First-principles data

monoclinic nickel thiophosphate [C2/m], (001) plane strained biaxially by +1%, remaining dimensions unchanged by rev-vdW-DF2 → net moment 0.00 μB per atom
tetragonal Er1 Ni2 Si2 [I4/mmm], ε$_{biax}$ = +3% in the (100) plane by GGA-PBEsol (remark: doubtful: the cells may be in different spin or electronic states, so their differences needn't come from the stated change) → net moment 0.52 μB per atom